Simulation summary

When MnPtCoAl (F-43m) is calculated with r²SCAN, the electronic DOS in a window of about ±0.2 eV centered on the Fermi energy is 0.215 states/eV per atom, the average vF is 7.762 10⁵ m/s, the spin polarisation in the vicinity of the Fermi level is 70.48 %, the Hill-averaged shear modulus GH is 88.29 GPa, the VRH Young's modulus is 228.6 GPa and the elastic modulus C11 is 253.1 GPa.
When BeMnS2 (I-42d) (at 1.5 GPa) is calculated with HSE06 (remark: doubtful), the mh* (harmonic average over directions) is 0.760 m_e.
We ran optPBE-vdW on Be2SnPbP4 (I-4) (remark: doubtful: the gap is so narrow that the bands may be inverted) and found that its CBM effective mass is 0.32 m_e.
We ran r²SCAN on ruthenium monosilicide (P4/nmm) and found that its enthalpy of formation is -0.48 eV atom⁻¹. In the lab, RuSi (phase not stated) shows a formation enthalpy of -84.5 kJ/mol, or -0.438 eV/atom (298 K).
When InSbS4 (P-1) is calculated with SevenNet-l3i5 (machine-learned potential), the lowest Γ-point phonon frequency excluding acoustic modes (imaginary reported as negative) is 28.24 cm⁻¹.
We ran optPBE-vdW on RuRh2Al3 (P4/mmm) (remark: doubtful) and found that its electronic DOS in a window of about ±0.2 eV centered on the Fermi energy is 0.293 states/eV per atom.
We ran PET-OMat-S+D3(BJ) (machine-learned potential) on half-Heusler YNiBi (F-43m) (+2% biaxial strain in the (001) plane, other dimensions held) and found that its strain-induced change in total energy is 11.37 meV/atom and its direction-averaged in-plane stress σip (positive for tension) is 3.967 GPa.
We ran PBEsol on MgZrRuRh (P4/nmm) (remark: doubtful) and found that its total energy with respect to the F-43m-ordered phase is 5.603 meV/atom.
When Mn3Ni (I4/mmm) is calculated with MEAM (force field), the bulk elastic modulus is 146 GPa.
When 1T-niobium diselenide (uniaxially strained by +2.4% along [11-20]) is calculated with r²SCAN+D3(BJ), the a-axis lattice constant is 3.491 Å, the c is 6.210 Å, the calculated density is 6.269 g/cm^3, the mean nearest-neighbour distance is 2.597 Å, the shortest Nb–neighbor distance in the first coordination shell is 2.597 Å and the largest Nb–ligand distance in the first coordination shell is 2.609 Å. Measurements on unstrained NbSe2 (CdI2 type, P-3m1) find a = 3.53, c = 6.29 Å (listed with 1050 C). Measurements on unstrained NbSe2 (P63/mmc) find a density of 6.3 g/cm³.
When CoNiAs (Pnma) is calculated with TPSS (remark: doubtful: it includes the strain energy of another functional's geometry), the total energy with respect to the P-62m structure is -45.67 meV/atom.
We ran r²SCAN on LaYbH2O4 (Pm) ((100) in-plane biaxial strain of -0.8%) (remark: 4f levels left out) and found that its median of the optical transition energies is 10.31 eV, its strain-induced change in total energy is 1.004 meV/atom and its direction-averaged in-plane stress σip (positive for tension) is -1.466 GPa.
We ran PET-OMat-S+D3(BJ) (machine-learned potential) on La2In2SeS5 (Cm) and found that its enthalpy of formation is -1.34 eV atom⁻¹.
We ran SOGGA on Ti5Sn3 (P6_3/mcm) and found that its enthalpy of formation is -0.47 eV atom⁻¹.
When Pd5Si (P-62m) is calculated with PBEsol, the atomic volume is 14.1 Å³/atom.
We ran HSE06 on TaAl5 (R32) and found that its electronic DOS in a window of about ±0.2 eV centered on the Fermi energy is 0.162 states/eV per atom.
We ran HISS on CuNiO2 (I4122) (+1% biaxial strain in the (100) plane) and found that its atomic volume is 10.2 Å³/atom.
We ran PBEsol on In4GeP2Te (I-42m) and found that its atomic volume is 28.6 Å³/atom.
When Cd3SbCl3 (Pm) is calculated with PBEsol, the enthalpy of formation is -0.67 eV atom⁻¹.
We ran r²SCAN+rVV10 on SnPt2S4Se2 (P3m1) and found that its median of the optical transition energies is 3.040 eV.
When RuRhCo6 (Pmm2) is calculated with WC, the net magnetic moment μ is 1.11 Bohr magnetons per atom.
When LiLu2NbO6 (P2_1/c) (+1.6% (010) biaxial strain, out-of-plane dimension fixed) is calculated with r²SCAN (remark: doubtful), the mh* (harmonic average over directions) is 2.465 m_e.
When AuAlO2 (I-42d) is calculated with PBEsol, the enthalpy of formation is -1.57 eV atom⁻¹.
When Cd2GeSiN4 (I-42m) ((001) in-plane biaxial strain of +1.5%) is calculated with mBJ, the CBM effective mass is 0.23 m_e.